Computed values

RPBE run on Ag2 Ca1 Eu2(010) surface [Cmmm, No. 65] finished: adsorption energy of whole N2 in RPBE = -2.03 eV
RPBE run on Co2 In1 Zr2(201) surface [P4/mbm, No. 127] finished: adsorption energy of whole N2 in RPBE = -0.83 eV
RPBE run on Fe6 Mn1 Si1(211) surface [Pm-3, No. 200] finished: adsorption energy of whole N2 in RPBE = -0.23 eV
RPBE run on CaGdTl2 [Amm2], (001) surface finished: adsorption energy of whole N2 in RPBE = -1.73 eV